Hf$_{0.5}$Zr$_{0.5}$O$_{2}$:(Ta,N) in the polar Pca2₁ phase, 6.25% cation-site Ta and 3.12% anion-site N, stress-free, single Hf$_{15}$Zr$_{15}$Ta$_{2}$O$_{62}$N$_{2}$ special quasirandom structure, collective polarization reversal through the nonpolar tetragonal intermediate | LDA (remark: the same calculation in r2SCAN+rVV10 missed its lab check; real films switch at far lower fields) | E$_{c}$,int from the path's maximum slope, forward direction 14.2 MV/cm | intrinsic coercive field from the maximum slope of the switching path, backward 14.9 MV/cm